Computed values

Calculations on neutral V<sub>Al</sub> in ordered Ga<sub>0.5</sub>Al<sub>0.5</sub>N (space group Pmc2<sub>1</sub>) (32-atom cell) with GGA-PBE yield a theoretical widest gap near the Fermi level of 2.360 eV and a theoretical gap between filled and empty levels of 0.520 eV.

With GGA-PBE, we obtain for the (0001) surface plane of 4H-germanium (6.7 Å film, hydrogen-capped) an electron affinity of 4.1 eV.

Calculations on Se<sub>Te</sub> (site 1 of 5) in BiSb<sub>3</sub>STe<sub>5</sub> (space group R3m) (1 in 20) with DFT-LDA (remark: doubtful: it includes the strain energy of another functional's geometry) yield a substitution energy of -0.2 eV.

Calculations on the (11-20) surface of AgIn (space group P3m1) (7.8 Å film) with rSCAN (remark: doubtful) yield a density of states within about 0.2 eV of the Fermi level of 0.323 states/eV per atom.

With GGA-PBEsol, we obtain for the (1 0 0) surface plane of MoCoGe<sub>2</sub> (space group P2<sub>1</sub>) (9.6 Å film) a surface energy of 2.1 J/m².

With GGA-PBE, we obtain for Ge<sub>Si</sub> in NbSiAs (space group P4/nmm) (1 in 8) a substitution energy of 0.5 eV.

With LAK, we obtain for neutral V<sub>Pb</sub> (6-fold site) in Ti<sub>2</sub>ZrPb<sub>3</sub>O<sub>9</sub> (space group Pm) (30-atom cell, from the pure elements) (remark: doubtful: it includes the strain energy of another functional's geometry) a formation energy of 4.5 eV.

Calculations on the (0 1 0) surface plane of ordered Ga<sub>1.5</sub>Al<sub>0.5</sub>S<sub>3</sub> (space group Cm) (5.5 Å film) with GGA-PBE (remark: doubtful: the cells may differ in a second way, such as a distortion that only some of them made, so their differences needn't come from the stated change) yield an electron affinity of 4.5 eV.